free-standing brookite TiO2 nanosheet with (100) faces and 6 cation layers, bare slab, Miller indices for a 9.2 × 5.4 × 5.1 Å cell by LDA on r2SCAN+rVV10 geometries (remark: not checked against measurements) -> surface energy (mean of both faces) 1.21 J m-2, abs(E_vac(top face) − E_vac(bottom face)) 0.00 eV
freestanding (100)-oriented Hf0.5Zr0.5O2 thin film 6 cation layers thick, cut from the ferroelectric orthorhombic Pca2_1 phase, c-axis polarization, plane-by-plane Hf/Zr alternation, top and bottom each with 1 NH in place of O per 26 Å² cell by r2SCAN+rVV10 (remark: not checked against measurements) -> surface energy (mean of both faces, relative to the crystal and free NH3 and H2O at 0 K) 2.54 J m-2, relative energy (references: monoclinic P21/c bulk, free NH3 and free H2O, 0 K) 711.2 meV per cation, total energy of the corresponding bulk phase relative to the bulk m-phase (P21/c) 38.7 meV per cation, ΔE_rxn of the bare slab with NH3, evolving H2O, per O exchanged for NH (negative if exothermic) 1.053 eV
freestanding (011)-oriented antipolar Pbca HfO2 thin film with a thickness of 5 cation layers, bare slab, Miller indices for a 10.0 × 5.2 × 5.0 Å cell by one-shot HSE06 on r2SCAN+rVV10 orbitals and geometries (remark: not checked against measurements; it may have no barrier to the lower form; only metastable) -> surface energy (mean of both faces) 1.80 J m-2, excess energy over the monoclinic bulk crystal (space group P21/c) 868.1 meV per cation
a free-standing (111) film of 5 cation layers cut from monoclinic (P21/c) ZrO2, at -3% biaxial strain, bare by PBEsol in Quantum ESPRESSO on r2SCAN+rVV10 geometries (remark: not checked against measurements) -> surface energy (mean of both faces, relative to the equally strained crystal) 1.20 J m-2
a free-standing (110) film of 16 cation layers cut from zinc blende (F-43m) GaN, indexed on a 4.5 × 4.5 × 4.5 Å cell, bare by one-shot HSE06 on r2SCAN+rVV10 orbitals and geometries (remark: not checked against measurements) -> surface energy (mean of both faces) 1.94 J m-2, total energy minus that of bulk wurtzite (B4, P63mc) 234.3 meV per cation, energy of the crystal that it was cut from relative to the bulk wurtzite (P63mc) phase 17.9 meV per cation
ZrAl3 (zirconium trialuminide) [I4/mmm, No. 139], (101) surface, outer planes as cut: Al/Zr/Al/Al at depths of 0.0/0.5/1.0/1.5 Å, axes: 4.0 × 4.0 × 17.3 Å by rev-vdW-DF2 (remark: not checked against measurements) -> surface energy (at mid-range chemical potentials) 1.82 J m-2, surface energy (Al-poor limit) 1.86 J m-2, surface energy (Al-rich limit) 1.78 J m-2
Ru (ruthenium) [P6_3/mmc, No. 194], (0 1 -1 12)-oriented surface, unreconstructed (0001) vicinal by LDA on rescaled PBEsol geometries (remark: not checked against measurements) -> surface energy 3.43 J m-2